compound, space group, case, method, result, measured
cubic InBa, Pm-3m, -, r²SCAN, density 5.40 g/cm³, -
orthorhombic AgPtBa₂, Pmn2₁, -, r²SCAN, density 7.42 g/cm³; energy above competing phases 36 meV/atom; cohesive energy 3.72 eV/atom; states at Fermi level 0.62 per eV per atom, -
monoclinic Zn₂Cu₃S₄, Pm, spin-unpolarized, r²SCAN, density 4.69 g/cm³; cohesive energy 3.49 eV/atom; states at Fermi level 0.305 per eV per atom, -
orthorhombic ordered UFe₂Ge₀.₅Si₁.₅, Amm2, -, r²SCAN, density 8.90 g/cm³; energy above competing phases 1 meV/atom; cohesive energy 5.13 eV/atom; states at Fermi level 0.55 per eV per atom, -
tetragonal Cu₄TiSc, P4/mmm, -, r²SCAN, density 6.88 g/cm³; energy above competing phases 15 meV/atom; cohesive energy 4.23 eV/atom; states at Fermi level 0.26 per eV per atom, -
tetragonal Sn₂Ni₂Nd, P4/nmm, -, r²SCAN, density 8.40 g/cm³; energy above competing phases -26 meV/atom; states at Fermi level 0.59 per eV per atom, -
rhombohedral ordered Ga₁.₅Al₀.₅O₃, R3, -, r²SCAN, density 5.88 g/cm³; energy above competing phases 18 meV/atom; cohesive energy 5.26 eV/atom, -
rhombohedral LiInC₂O₆, R-3, -, r²SCAN, density 4.04 g/cm³; energy above competing phases -70 meV/atom; cohesive energy 5.36 eV/atom, -
L10 PdFe, P4/mmm, -, r²SCAN, density 9.84 g/cm³; energy above competing phases 3 meV/atom; cohesive energy 4.50 eV/atom; states at Fermi level 0.61 per eV per atom, -
CsI, Fm-3m, -, r²SCAN+rVV10, density 3.80 g/cm³; energy above competing phases 39 meV/atom; cohesive energy 2.86 eV/atom, "CsI (CsCl type, Pm-3m): density = 4.51 g/cm³; CsI (Pm-3m): cohesive energy = 126.5 kcal/mol"
monoclinic Ta₂Ba₆O₁₁, Cm, -, r²SCAN, density 6.62 g/cm³; cohesive energy 6.23 eV/atom, "Ta2Ba6O11 (face-centered cubic, Fm-3m): density = 6.79 g/cm³ (pycnometry)"
rhombohedral ZrNF, R-3m, -, r²SCAN+D4, density 5.87 g/cm³; energy above competing phases 36 meV/atom, -
tetragonal SnF₄, I4₁/amd, -, r²SCAN+rVV10, density 5.59 g/cm³; cohesive energy 4.08 eV/atom, "SnF4 (I4/mmm): cohesive energy = 3.69 eV per atom (heats of formation); SnF4 (tetragonal, I4/mmm): density = 4.78 g/cm³ (298 K)"
cubic MoBa₂LiO₆, Fm-3m, -, r²SCAN+U, density 5.78 g/cm³; energy above competing phases 82 meV/atom; states at Fermi level 0.52 per eV per atom, -
orthorhombic Rh₄La₅P, Immm, -, r²SCAN, density 7.63 g/cm³; energy above competing phases 88 meV/atom; cohesive energy 5.40 eV/atom; states at Fermi level 0.31 per eV per atom, -
orthorhombic NiLa₄N, Cmcm, -, r²SCAN, density 6.44 g/cm³; energy above competing phases 45 meV/atom; cohesive energy 4.77 eV/atom; states at Fermi level 0.91 per eV per atom, -